Calculated properties

We ran ωB97X-D3(BJ) on the gas-phase reaction RuCp2 + Si(OH)4 → Ru(OSi(OH)3)Cp + CpH (second reactant: a molecular model of a silanol, in a model with no Si-H; surface modeled: silica) and found that its activation entropy at 298 K and 1 bar (from separated reactants, singlet path) is -156.6 J/(mol K) and its zero-point contribution to the activation enthalpy (from separated reactants, singlet path) is -9.9 kJ/mol.

We ran ωB97X-D3(BJ) on the O-atom transfer Co(CO)3(g) + N2O(g) → CoO(CO)3(g) + N2(g) and found that its activation entropy at 298 K and 1 bar (from separated reactants, quartet path) is -111.7 J/(mol K) and its zero-point contribution to the activation enthalpy (from separated reactants, quartet path) is -7.7 kJ/mol.

When the gas-phase reaction WCl5 + Si(NH2)(OSiH3)3 → W(NH2)Cl4 + SiCl(OSiH3)3 (second reactant: a molecular model of an amino group on oxide; surface modeled: silicon oxynitride) is calculated with ωB97X-D3(BJ), the activation entropy at 298 K and 1 bar (from separated reactants, doublet path) is -215.1 J/(mol K) and the zero-point contribution to the activation enthalpy (from separated reactants, doublet path) is 7.0 kJ/mol.

When the homogeneous gas reaction WO<sub>2</sub>Cl<sub>2</sub> + HCl → WO(OH)Cl<sub>3</sub> (addition route) is calculated with ωB97X-D3(BJ), the activation entropy at 298 K and 1 bar (from separated reactants, singlet path) is -145.3 J/(mol K) and the zero-point contribution to the activation enthalpy (from separated reactants, singlet path) is 0.1 kJ/mol.

When the gas-phase reaction CH3C(O)OH + cyclo[NHSiH2NHSiH2] → CH3C(O)OSiH2NHSiH2NH2 (second reactant: a molecular model of a silazane ring of two Si; surface modeled: silicon nitride) is calculated with ωB97X-D3(BJ) (remark: a structure keeps a stray imaginary mode), the activation entropy at 298 K and 1 bar (from separated reactants, singlet path) is -175.8 J/(mol K) and the zero-point contribution to the activation enthalpy (from separated reactants, singlet path) is -1.7 kJ/mol.

When the gas-phase reaction HfCp2Cl2 + C6H5OH → Hf(OC6H5)Cp2Cl + HCl (second reactant: a molecular model of a phenolic hydroxyl; surface modeled: an oxidised carbon mask, or a resist) is calculated with ωB97X-D3(BJ), the activation entropy at 298 K and 1 bar (from separated reactants, singlet path) is -203.2 J/(mol K) and the zero-point contribution to the activation enthalpy (from separated reactants, singlet path) is -0.6 kJ/mol.

When the gas-phase reaction SiCl(CH3)3 + cyclo[NHSiH2NHSiH2] → Si(CH3)3(NHSiH2NHSiH2Cl) (second reactant: a molecular model of a silazane ring of two Si; surface modeled: silicon nitride) is calculated with ωB97X-D3(BJ) (remark: a structure keeps a stray imaginary mode), the activation entropy at 298 K and 1 bar (from separated reactants, singlet path) is -187.9 J/(mol K) and the zero-point contribution to the activation enthalpy (from separated reactants, singlet path) is 10.4 kJ/mol.

When the gas-phase reaction Si(CH3)3(N(CH3)2) + B(OH)(OSiH3)2 → Si(CH3)3(OB(OSiH3)2) + HN(CH3)2 (second reactant: a molecular model of boron's hydroxyl; surface modeled: silica) is calculated with ωB97X-D3(BJ), the activation entropy at 298 K and 1 bar (from separated reactants, singlet path) is -197.2 J/(mol K) and the zero-point contribution to the activation enthalpy (from separated reactants, singlet path) is 8.6 kJ/mol.

When the gas-phase silylation TaBr5 + SiH2Cl2 → Ta(SiHCl2)Br4 + HBr is calculated with ωB97X-D3(BJ), the activation entropy at 298 K and 1 bar (from separated reactants, singlet path) is -163.6 J/(mol K) and the zero-point contribution to the activation enthalpy (from separated reactants, singlet path) is -5.4 kJ/mol.

When the gas-phase oxidative addition Rh(EtCp)(CO) + NH3 → RhH(EtCp)(NH2)(CO) is calculated with ωB97X-D3(BJ), the activation entropy at 298 K and 1 bar (from separated reactants, singlet path) is -159.4 J/(mol K) and the zero-point contribution to the activation enthalpy (from separated reactants, singlet path) is 0.8 kJ/mol.

When the gas-phase oxidative addition NbCp(CO)3 + NH3 → NbH(NH2)Cp(CO)3 is calculated with ωB97X-D3(BJ), the activation entropy at 298 K and 1 bar (from separated reactants, singlet path) is -157.6 J/(mol K) and the zero-point contribution to the activation enthalpy (from separated reactants, singlet path) is -5.7 kJ/mol.

We ran ωB97X-D3(BJ) on the gas-phase conversion of Rh(CH<sub>2</sub>CHCH<sub>2</sub>)<sub>3</sub> to Rh(CH<sub>2</sub>CHCH<sub>2</sub>)<sub>2</sub>(SiH<sub>3</sub>) via silylation by Si<sub>2</sub>H<sub>6</sub> with release of SiH<sub>3</sub>CH<sub>2</sub>CHCH<sub>2</sub> and found that its activation entropy at 298 K and 1 bar (from separated reactants, singlet path) is -176.8 J/(mol K) and its zero-point contribution to the activation enthalpy (from separated reactants, singlet path) is 10.8 kJ/mol.